Task: estimate the r²SCAN result for the (111) face of cubic Li2MgNi3O8 (lithium magnesium nickel oxide) (space group P4332) (treated as non-magnetic) (remark: may be polar).
Answer: surface energy per unit area 2.23 J m⁻²

Q: What does r²SCAN+U+rVV10 give for the (11-1) face of monoclinic Fe2Cr3O12 (iron chromium oxide) (space group P21/c)?
A: The surface energy per unit area is 0.58 J m⁻².

Q: What does r²SCAN+rVV10 give for the (510) surface of La3CoC4 (space group C2/m) (no spin)?
A: The surface energy per unit area is 1.18 J m⁻².

Task: estimate the r²SCAN result for the (101) face of tetragonal Zr4TiGe3 (zirconium titanium germanide) (space group I4/mcm).
Answer: surface energy per unit area 1.79 J m⁻²

Q: What does r²SCAN give for the (001) face of tetragonal SrLa2Co2ThO8 (space group P4/mmm)?
A: The surface energy per unit area is 1.02 J m⁻².

Task: estimate the r²SCAN+rVV10 result for the (0001) surface of HgTiNbAsS2 (space group R3m).
Answer: surface energy per unit area 0.26 J m⁻²

Q: What does r²SCAN give for the (10-12) face of hexagonal YAg3Si2O7 (space group P63/m) (remark: perhaps lowered by a distortion)?
A: The surface energy per unit area is 1.17 J m⁻².

Q: What does r²SCAN give for the (110) surface of Zr6Pd16In7 (space group Fm-3m)?
A: The surface energy per unit area is 1.24 J m⁻².

Q: What does r²SCAN+rVV10 give for the (10-17) face of rhombohedral RbScTeSe (space group R3m)?
A: The surface energy per unit area is 0.44 J m⁻².

Q: What does r²SCAN give for the (010) face of orthorhombic GaIrO4 (gallium iridium oxide) (space group Cmmm)?
A: The surface energy per unit area is 0.74 J m⁻².

Q: What does r²SCAN give for the (001) face of monoclinic C3Bi2Se2 (space group C2/m)?
A: The surface energy per unit area is 0.04 J m⁻².

Q: What does r²SCAN+rVV10 give for the (112) face of monoclinic Ba2AuI3 (barium gold iodide) (space group P21/m)?
A: The surface energy per unit area is 0.36 J m⁻².

Task: estimate the r²SCAN result for the (100) face of magnesium oxide.
Answer: surface energy per unit area 1.09 J m⁻²
When it is measured, the surface energy is 1.15 J/m² ((100) face, 293 K, effective fracture surface energy, may include plastic work, cleavage).

Q: What does r²SCAN give for the (011) face of orthorhombic HfZr3Fe4Ge2Si2 (space group Pmm2)?
A: The surface energy per unit area is 2.07 J m⁻².

Q: What does r²SCAN give for the (110) face of α′-gallium(III) sulfide (space group Cc) (remark: may be polar)?
A: The surface energy per unit area is 0.57 J m⁻².

Q: What does r²SCAN give for the (110) face of cubic barium aluminum niobate (space group Fm-3m) (remark: may be polar)?
A: The surface energy per unit area is 3.28 J m⁻².

Task: estimate the r²SCAN+rVV10 result for the (301) surface of CsPb (space group I41/acd) (remark: perhaps lowered by a distortion).
Answer: surface energy per unit area 0.32 J m⁻²

Task: estimate the r²SCAN result for the (110) face of orthorhombic Gd4Au2O9 (gadolinium gold oxide) (space group Pbcn).
Answer: surface energy per unit area 1.23 J m⁻²

Task: estimate the r²SCAN result for the (001) face of triclinic Na2Mo3Se4 (sodium molybdenum selenide) (space group P-1).
Answer: surface energy per unit area 0.36 J m⁻²

Q: What does r²SCAN+rVV10 give for the (001) face of orthorhombic KPtGa4Ge2 (potassium platinum gallium germanide) (space group Pmm2)?
A: The surface energy per unit area is 0.76 J m⁻².

Q: What does r²SCAN give for the (151) face of orthorhombic Sm3Si2B12 (space group Cmmm)?
A: The surface energy per unit area is 1.14 J m⁻².

Q: What does r²SCAN give for the (110) surface of ReCo8 (space group I4/mmm)?
A: The surface energy per unit area is 2.42 J m⁻².

Q: What does r²SCAN give for the (100) face of tetragonal bismuth copper oxytelluride (space group P4/nmm)?
A: The surface energy per unit area is 0.36 J m⁻².

Task: estimate the r²SCAN result for the (110) face of cubic FeNiSb6 (iron nickel antimonide) (space group Pn-3) (treated as non-magnetic).
Answer: surface energy per unit area 0.91 J m⁻²

Task: estimate the r²SCAN result for the (10-11) face of 4H-strontium manganite (space group P63/mmc).
Answer: surface energy per unit area 1.23 J m⁻²

Q: What does r²SCAN give for the (211) surface of LiSc3Rh8Ga4 (space group Pm-3m)?
A: The surface energy per unit area is 2.05 J m⁻².

Q: What does r²SCAN+rVV10 give for the (201) face of monoclinic Ca15Mg6Sb4As2S12 (space group C2/m)?
A: The surface energy per unit area is 0.52 J m⁻².

Task: estimate the r²SCAN result for the (20-23) face of hexagonal TaMo3N6 (tantalum molybdenum nitride) (space group P63/mcm).
Answer: surface energy per unit area 2.20 J m⁻²

Task: estimate the r²SCAN+rVV10 result for the (110) surface of CsSn2Br5 (space group I4/mcm).
Answer: surface energy per unit area 0.21 J m⁻²

Task: estimate the r²SCAN result for the (001) face of tetragonal Sc5CN4 (space group I4/m).
Answer: surface energy per unit area 1.41 J m⁻²

Task: estimate the r²SCAN+rVV10 result for the (22-1) face of monoclinic Cd6Te5S (space group Cm).
Answer: surface energy per unit area 0.48 J m⁻²

Task: estimate the r²SCAN result for the (0001) face of rhombohedral La2Cu2Te (lanthanum copper telluride) (space group R-3m).
Answer: surface energy per unit area 0.80 J m⁻²